DFT results

At the HSE06 level, F on C's site next to Ga on Si's site in 4H-SiC (P63mc) (4H polytype, charge +1, spin 1/2, on the hexagonal site of Si and the quasi-cubic site of C, about C1 symmetry, nucleus: Si with 4 C at 1.88 to 1.89 Å, 2.91 Å from the atom with the most spin) (remark: this charge is never the stable one; the isotropic part lacks core polarization) shows an A_iso(²⁹Si) of -32.5 MHz and a silicon-29 dipolar hyperfine coupling constant (A∥ − A_iso)/2 of -2.07 MHz.
At the DD-PBE0 on HSE06 geometries level, the sulfur–sulfur complex (S_O–S_O) in low quartz (silica) (charge +1, spin 1/2, about C2 symmetry, nucleus: Si with 3 O at 1.59 to 1.60 Å and 1 S at 2.13 Å, 2.13 Å from the atom with the most spin, mean of 2 alike) (remark: the isotropic part lacks core polarization) shows an A_iso(²⁹Si) of 15.0 MHz and a silicon-29 dipolar hyperfine coupling constant (A∥ − A_iso)/2 of -0.70 MHz.